DFT results

| Formula | System | Theory | Remark | Lowest removal energy found among the sites, with any ligands supplied by the surface [eV] |
|---|---|---|---|---|
| O-covered Ir(100) at a coverage of 10.2 O atoms/nm², starting from the clean surface | removal of one surface atom as IrO3(g), 1.18 nm² slab cell | r2SCAN+rVV10 | not checked against measurements; a rebuilt layer, which a real surface needn't reach; an upper bound | 4.84 |